| crystal | space group | method | remark | result |
|---|---|---|---|---|
| Fm-3m Pb(100) on C2/m AlNbO4(20-1), fit 2 | - | r²SCAN+rVV10 | this method failed a lab check: work of separation | ideal work of separation 0.308 J m-2 |
| Pnma ZrPtGe(100) on I4/mcm Ir3Si(110) | - | r²SCAN+rVV10 | - | ideal work of separation 5.70 J m-2; closest atomic contact across the interface 2.44 angstrom; contact potential difference -1.68 eV |
| tetragonal Gd2BiO2(001)/cubic lithium fluoride (100) | - | r²SCAN+rVV10 with HSE06 band edges | this method failed a lab check: a barrier's change between two metals on one substrate; 4f levels left out | barrier height ΦBn 7.66 eV; barrier height ΦBp 4.19 eV |
| TaZr2Te6 | C2/m, no. 12 | r2SCAN | - | G 16 GPa; modulus of elasticity 38 GPa |
| rhombohedral CaPdF6(01-12)/rhombohedral Sb2Te2Se(0001) interface | - | r²SCAN+rVV10 | - | ideal work of separation 0.316 J m-2; closest atomic contact across the interface 2.71 angstrom; interface dipole barrier 1.68 eV |
| cubic potassium magnesium hydride (110)/tetragonal silver aluminum selenide (101) interface | - | r²SCAN+rVV10 | - | ideal work of separation 0.807 J m-2; closest atomic contact across the interface 1.68 angstrom; interface dipole barrier -1.59 eV |
| cubic silver(111)/monoclinic Lu2WO6(100) interface | - | r²SCAN+rVV10 | - | closest atomic contact across the interface 2.36 angstrom; interface dipole barrier 0.462 eV |
| Fm-3m Au(100) on Fm-3m SrSe(100), fit 2 | - | r²SCAN+rVV10 with HSE06 band edges | this method failed a lab check: a barrier's change between two metals on one substrate | barrier height ΦBn 1.41 eV; barrier height ΦBp 1.53 eV |